DFT results

1. Ca₂MoCu [Pmc2₁]: r²SCAN crystallographic density Dx 3.58 g/cm³, decomposition energy (negative if stable) 75 meV per atom, crystal binding energy relative to isolated atoms 3.41 eV atom⁻¹, N(EF) 0.73 per eV per atom
2. CsKCoH3 [P-1]: r²SCAN crystallographic density Dx 2.83 g/cm³, decomposition energy (negative if stable) 117 meV per atom, crystal binding energy relative to isolated atoms 2.35 eV atom⁻¹, N(EF) 0.05 per eV per atom
3. Rh₂ZrS₅ [R3̄c]: r²SCAN+rVV10 ΔEf -0.96 eV atom⁻¹
4. Ba2CuSe3 [P4/nmm]: r²SCAN crystallographic density Dx 5.86 g/cm³, decomposition energy (negative if stable) 188 meV per atom, crystal binding energy relative to isolated atoms 4.07 eV atom⁻¹, N(EF) 0.11 per eV per atom
5. Ca₂Nb₃W₃O₁₈ [P3̄m1]: r²SCAN rigidity modulus 79.8 GPa, elastic modulus (E) 182 GPa
6. Ca₃Cu₈O₁₁ [Ama2]: r²SCAN+U+rVV10 crystallographic density Dx 5.31 g/cm³, decomposition energy (negative if stable) 76 meV per atom
7. Sr2CoO3Br [P21/m]: r²SCAN+U+rVV10 ΔEf -2.34 eV atom⁻¹
8. ZnPdScF7 [P-1]: r²SCAN crystallographic density Dx 4.50 g/cm³, decomposition energy (negative if stable) 32 meV per atom, crystal binding energy relative to isolated atoms 4.45 eV atom⁻¹
9. BaZr₃O₄N₂ [C2/m]: r²SCAN bulk modulus 87 GPa
10. (202̄1) Nb₂Mn₃Al surface [P6₃/mmc]: r²SCAN E_surf 2.28 J m-2
11. Au₂SbO₃ [P2₁/c]: r²SCAN+rVV10 net spin moment 0.00 μ_B/atom
12. BiIrO₃ [R3̄]: r²SCAN+rVV10 average volume per atom 14.2 Å^3/atom
13. Sr₅PtC₂S₂ [Cm]: r²SCAN ΔEf -1.17 eV atom⁻¹
14. MnVSe₃F [C2/m]: r²SCAN+rVV10 average volume per atom 18.9 Å^3/atom
15. Cr₂W₂O₉ [C2/c]: r²SCAN bulk modulus 136 GPa
16. Nb3Pd4C3 [P4/nmm]: r²SCAN ΔEf -0.36 eV atom⁻¹